compound; symmetry; case; method; remark; result
Zn2VO4; Imma, #74; indium substitutional on zinc (In_Zn) (6-fold site), 1-in-8 replacement; HSE12s; -; "computed E_gap (HOMO-LUMO) 0.000 eV; total magnetization of the cell 5 Bohr magnetons; max. atomic spin moment m_s 1.071 Bohr magnetons"
CdHg3Se3Te; R3m, #160; -; r2SCAN-L; -; computed E_gap (HOMO-LUMO) 0.000 eV
CoP2O7; C2, #5; neutral antisite cobalt on the phosphorus sublattice (Co_P), 30-atom host supercell; BEEF-vdW; -; computed E_gap (HOMO-LUMO) 0.000 eV
CaSi2O5; P-1, #2; vanadium substitutional on silicon (site 5 of 5), 1-in-8 replacement; r²SCAN; -; computed E_gap (HOMO-LUMO) 0.932 eV
Ge11Si; P-4m2, #115; -; SOGGA; -; computed E_gap (HOMO-LUMO) 0.149 eV
In5Ga3Se6S2; P3m1; Br substituting for Se (site 2 of 6), 16.7% Br; rVV10; -; computed E_gap (HOMO-LUMO) 0.000 eV
Al5P2As3; C2, #5; selenium substitutional on arsenic (Se_As) (site 1 of 2), Se doping level: 5.56%; HSE; -; computed E_gap (HOMO-LUMO) 0.000 eV
ThCdNAs; R-3m, #166; neutral arsenic vacancy (V_As), 32-atom host supercell; DSH; -; computed E_gap (HOMO-LUMO) 0.000 eV
Pb3SnS4; Cmmm, #65; -; LDA; -; computed E_gap (HOMO-LUMO) 0.000 eV
Ba2GaSnAs; P-1; neutral Ba vacancy (10-fold site), 30-atom cell; HSE; doubtful: a label or description may not fit the structure that was computed; computed E_gap (HOMO-LUMO) 0.000 eV
Ag2HgSnS2Se2; C2, #5; -; MS2; -; computed E_gap (HOMO-LUMO) 0.050 eV
MgZnSn2As4; I-4; -; vdW-DF-cx; -; computed E_gap (HOMO-LUMO) 0.141 eV
Ga4As3Bi; P-43m, #215; selenium substitutional on arsenic (Se_As), 1-in-12 replacement; HSE; -; computed E_gap (HOMO-LUMO) 0.000 eV
Sn3Si13; Pm, #6; bismuth substitutional on tin (Bi_Sn) (site 2 of 3), 1-in-6 replacement; HSE; -; computed E_gap (HOMO-LUMO) 0.000 eV
HfTi3Ni4Si4; P-43m; neutral Ni-on-Si antisite (site 2 of 2), 24-atom cell; vdW-DF-C09; -; computed E_gap (HOMO-LUMO) 0.000 eV
MgAg2SnTe4; I-4, #82; -; BEEF-vdW; -; computed E_gap (HOMO-LUMO) 0.362 eV
rock-salt SnSe; Fm-3m; -; LDA; -; computed E_gap (HOMO-LUMO) 0.141 eV
zinc-blende GaAs; F-43m; Sb substituting for Ga, 12.5% Sb; r²SCAN; -; computed E_gap (HOMO-LUMO) 0.000 eV
beta-lead dioxide; P42/mnm, #136; rhodium substitutional on lead (Rh_Pb), 1-in-8 replacement; AM05; doubtful: the moment doesn't fit the electron count, so bands are partly filled on this k-mesh; computed E_gap (HOMO-LUMO) 0.000 eV
PdGeS3; -; iron substitutional on palladium (Fe_Pd) in a sheet, 1-in-4 replacement; LDA; doubtful: the moment doesn't fit the electron count, so bands are partly filled on this k-mesh; computed E_gap (HOMO-LUMO) 0.000 eV
LiH2SeI; Pmma; neutral H interstitial, 40-atom cell; DD-RSH-CAM; -; "computed E_gap (HOMO-LUMO) 3.073 eV; total magnetization of the cell 1 Bohr magnetons; max. atomic spin moment m_s 0.454 Bohr magnetons"
cesium nitrite (CsNO2); P3121, #152; germanium substitutional on nitrogen (Ge_N), Ge doping level: 16.7%; LDA; -; computed E_gap (HOMO-LUMO) 0.489 eV
scheelite-type SrMoO4; I41/a; Rh substituting for Mo, 25% Rh; r²SCAN; -; computed E_gap (HOMO-LUMO) 0.356 eV
chromium pentafluoride (CrF5); Pbcm, #57; oxygen substitutional on fluorine (O_F) (site 3 of 4), 1-in-20 replacement; HSE; -; "computed E_gap (HOMO-LUMO) 2.964 eV; total magnetization of the cell 3 Bohr magnetons; max. atomic spin moment m_s 0.903 Bohr magnetons"